First-principles data

Q: What does rev-vdW-DF2 give for the band of the bend of NH bonded to two Si (the lower in wavenumber of 2 such; 2 modes per cell) at the reacting site before the step N-H* + MoCl5 → N-MoCl4* + HCl on β-Si3N4(0001) with 6.0 NH2 and 6.0 NH per nm² (1.5 nm² cell) (remark: not checked against measurements)?
A: The I_IR per cell (E ⊥ surface) is 0.4 km/mol.